First-principles data

Crystal	Space group	Theory	Result
OsBr3Cl	Cc, No. 9	HSE06	theoretical smallest direct band-gap energy Eg,dir 1.01 eV
WMoO6	R3m, No. 160	HSE06	theoretical smallest direct band-gap energy Eg,dir 3.29 eV; theoretical SOC-corrected band gap 3.18 eV; theoretical SOC-corrected minimum direct gap 3.21 eV
C30H35N3O4	P1, No. 1	r²SCAN+rVV10	theoretical smallest direct band-gap energy Eg,dir 3.54 eV
Cs2NaNpCl6	I4/m, No. 87	HSE06	theoretical smallest direct band-gap energy Eg,dir 3.76 eV